Simulation summary

crystal & symmetry & system & method & remark & result \\
\hline
zinc-blende gallium(III) arsenide & F-43m, no. 216 & Br substituting for As, net charge +2 per defect, number density 1 x 10^20/cm^3, scattering by free charge carriers excluded & r²SCAN + T-matrix and Boltzmann transport & this method missed its lab check on dopants that give free carriers & average phonon-defect relaxation rate 1/τ at 0.5 THz, mass mismatch only 5.6e-05 ns⁻¹; average phonon-defect relaxation rate 1/τ at 1 THz, mass mismatch only 0.0011 ns⁻¹; average phonon-defect relaxation rate 1/τ at 1.5 THz, mass mismatch only 0.0080 ns⁻¹; average phonon-defect relaxation rate 1/τ at 2 THz, mass mismatch only 0.058 ns⁻¹; average phonon-defect relaxation rate 1/τ at 3 THz, mass mismatch only 0.094 ns⁻¹; average phonon-defect relaxation rate 1/τ at 4 THz, mass mismatch only 0.036 ns⁻¹ \\
zinc-blende GeSi & F-43m, no. 216 & Mg substituting for Ge, ordered configuration, charge state 0, spin S = 2/2, n_def = 1 × 10²⁰ cm⁻³ & PBEsol (partly with r²SCAN force constants) + T-matrix and Boltzmann transport & the same calculation in r2SCAN missed its lab check; leaves out scattering by the defect's spin or reorientation; the change in the bonds probably reaches beyond the atoms calculated; rough, as its electronic state depends on the k-points; the real, disordered material conducts heat much less well & average phonon-defect relaxation rate 1/τ at 0.5 THz, mass mismatch only 0.0052 ns⁻¹; average phonon-defect relaxation rate 1/τ at 1 THz, mass mismatch only 0.085 ns⁻¹; average phonon-defect relaxation rate 1/τ at 1.5 THz, mass mismatch only 0.45 ns⁻¹; average phonon-defect relaxation rate 1/τ at 2 THz, mass mismatch only 1.9 ns⁻¹; average phonon-defect relaxation rate 1/τ at 3 THz, mass mismatch only 21 ns⁻¹; average phonon-defect relaxation rate 1/τ at 4 THz, mass mismatch only 51 ns⁻¹ \\
monoclinic gallia & - & Hf substituting for Ga, Ga_oct site, charge state +1, n_def = 1 × 10²⁰ cm⁻³, scattering by free carriers not included & r²SCAN + T-matrix and Boltzmann transport & this method missed its lab check on dopants that give free carriers & average phonon-defect relaxation rate 1/τ at 1.5 THz, mass mismatch only 1.5 ns⁻¹; average phonon-defect relaxation rate 1/τ at 2 THz, mass mismatch only 8.4 ns⁻¹; average phonon-defect relaxation rate 1/τ at 3 THz, mass mismatch only 77 ns⁻¹; average phonon-defect relaxation rate 1/τ at 4 THz, mass mismatch only 53 ns⁻¹; average phonon-defect relaxation rate 1/τ at 6 THz, mass mismatch only 26 ns⁻¹ \\
wurtzite gallium(III) nitride & P63mc, no. 186 & Ca substituting for Ga, net charge -1 per defect, number density 1 x 10^20/cm^3, scattering by free charge carriers excluded & PBEsol (partly with r²SCAN force constants) + T-matrix and Boltzmann transport & the same calculation in r2SCAN missed its lab check on dopants that give free carriers & average phonon-defect relaxation rate 1/τ at 1 THz, mass mismatch only 0.0086 ns⁻¹; average phonon-defect relaxation rate 1/τ at 1.5 THz, mass mismatch only 0.044 ns⁻¹; average phonon-defect relaxation rate 1/τ at 2 THz, mass mismatch only 0.14 ns⁻¹; average phonon-defect relaxation rate 1/τ at 3 THz, mass mismatch only 0.75 ns⁻¹; average phonon-defect relaxation rate 1/τ at 4 THz, mass mismatch only 3.3 ns⁻¹; average phonon-defect relaxation rate 1/τ at 6 THz, mass mismatch only 25 ns⁻¹ \\
ZB indium(III) phosphide & - & I substituting for P, net charge +2 per defect, number density 1 x 10^20/cm^3, scattering by free charge carriers excluded & PBEsol (partly with r²SCAN force constants) + T-matrix and Boltzmann transport & the same calculation in r2SCAN missed its lab check on dopants that give free carriers & average phonon-defect relaxation rate 1/τ at 0.5 THz, mass mismatch only 0.045 ns⁻¹; average phonon-defect relaxation rate 1/τ at 1 THz, mass mismatch only 1.3 ns⁻¹; average phonon-defect relaxation rate 1/τ at 1.5 THz, mass mismatch only 23 ns⁻¹; average phonon-defect relaxation rate 1/τ at 2 THz, mass mismatch only 12 ns⁻¹; average phonon-defect relaxation rate 1/τ at 3 THz, mass mismatch only 2.2 ns⁻¹ \\
4H-carborundum & - & Al substituting for Si, 4H phase, 1×10²⁰ cm⁻³ defects on Si h sites, charge state -1, without free-carrier scattering & PBEsol (partly with r²SCAN force constants) + T-matrix and Boltzmann transport & the same calculation in r2SCAN missed its lab check on dopants that give free carriers & average phonon-defect relaxation rate 1/τ at 2 THz, mass mismatch only 0.00013 ns⁻¹; average phonon-defect relaxation rate 1/τ at 3 THz, mass mismatch only 0.00068 ns⁻¹; average phonon-defect relaxation rate 1/τ at 4 THz, mass mismatch only 0.0023 ns⁻¹; average phonon-defect relaxation rate 1/τ at 6 THz, mass mismatch only 0.016 ns⁻¹; average phonon-defect relaxation rate 1/τ at 8 THz, mass mismatch only 0.10 ns⁻¹; average phonon-defect relaxation rate 1/τ at 12 THz, mass mismatch only 0.36 ns⁻¹ \\
IGZO (ZnInGaO4) & R3m, no. 160 & Ta substituting for In, ordered model, q = +2, n_def = 1×10²⁰ cm⁻³, without phonon-carrier scattering & HSE06 (partly with r²SCAN force constants) + T-matrix and Boltzmann transport & the same calculation in r2SCAN missed its lab check on dopants that give free carriers; the real, disordered material conducts heat much less well & average phonon-defect relaxation rate 1/τ at 0.5 THz, mass mismatch only 0.0049 ns⁻¹; average phonon-defect relaxation rate 1/τ at 1 THz, mass mismatch only 0.085 ns⁻¹; average phonon-defect relaxation rate 1/τ at 1.5 THz, mass mismatch only 0.58 ns⁻¹; average phonon-defect relaxation rate 1/τ at 2 THz, mass mismatch only 3.8 ns⁻¹; average phonon-defect relaxation rate 1/τ at 3 THz, mass mismatch only 14 ns⁻¹; average phonon-defect relaxation rate 1/τ at 4 THz, mass mismatch only 27 ns⁻¹ \\
C & Fd-3m & V on C's site, charge +1, V relaxed off the site, no free-carrier scattering, 1e20 defects/cm³ & PBEsol (partly with r²SCAN force constants) + T-matrix and Boltzmann transport & the same calculation in r2SCAN missed its lab check on dopants that give free carriers; from a small supercell, whose images affect the defect strongly & average phonon-defect relaxation rate 1/τ at 4 THz, mass mismatch only 0.58 ns⁻¹; average phonon-defect relaxation rate 1/τ at 6 THz, mass mismatch only 4.2 ns⁻¹; average phonon-defect relaxation rate 1/τ at 8 THz, mass mismatch only 25 ns⁻¹; average phonon-defect relaxation rate 1/τ at 12 THz, mass mismatch only 330 ns⁻¹; average phonon-defect relaxation rate 1/τ at 16 THz, mass mismatch only 89 ns⁻¹; average phonon-defect relaxation rate 1/τ at 24 THz, mass mismatch only 75 ns⁻¹ \\
cubic aluminium arsenide & - & Li substituting for Al, net charge -2 per defect, number density 1 x 10^20/cm^3, scattering by free charge carriers excluded & HSE06 (partly with r²SCAN force constants) + T-matrix and Boltzmann transport & the same calculation in r2SCAN missed its lab check on dopants that give free carriers; the change in the bonds probably reaches beyond the atoms calculated & average phonon-defect relaxation rate 1/τ at 0.5 THz, mass mismatch only 0.0011 ns⁻¹; average phonon-defect relaxation rate 1/τ at 1 THz, mass mismatch only 0.019 ns⁻¹; average phonon-defect relaxation rate 1/τ at 1.5 THz, mass mismatch only 0.11 ns⁻¹; average phonon-defect relaxation rate 1/τ at 2 THz, mass mismatch only 0.45 ns⁻¹; average phonon-defect relaxation rate 1/τ at 3 THz, mass mismatch only 4.6 ns⁻¹; average phonon-defect relaxation rate 1/τ at 4 THz, mass mismatch only 7.2 ns⁻¹ \\
zinc-blende gallium(III) phosphide & F-43m, no. 216 & As substituting for Ga, net charge +2 per defect, number density 1 x 10^20/cm^3, scattering by free charge carriers excluded & PBEsol (partly with r²SCAN force constants) + T-matrix and Boltzmann transport & the same calculation in r2SCAN missed its lab check on dopants that give free carriers & average phonon-defect relaxation rate 1/τ at 0.5 THz, mass mismatch only 6.2e-05 ns⁻¹; average phonon-defect relaxation rate 1/τ at 1 THz, mass mismatch only 0.0012 ns⁻¹; average phonon-defect relaxation rate 1/τ at 1.5 THz, mass mismatch only 0.0082 ns⁻¹; average phonon-defect relaxation rate 1/τ at 2 THz, mass mismatch only 0.049 ns⁻¹; average phonon-defect relaxation rate 1/τ at 3 THz, mass mismatch only 0.65 ns⁻¹ \\
wurtzite ZnO & P63mc & Sb on Zn's site, charge +3, no free-carrier scattering, 1e20 defects/cm³ & HSE06 (partly with r²SCAN force constants) + T-matrix and Boltzmann transport & the same calculation in r2SCAN missed its lab check on dopants that give free carriers; the change in the bonds probably reaches beyond the atoms calculated; the longest shear waves are probably too slow & average phonon-defect relaxation rate 1/τ at 0.5 THz, mass mismatch only 0.0083 ns⁻¹; average phonon-defect relaxation rate 1/τ at 1 THz, mass mismatch only 0.14 ns⁻¹ \\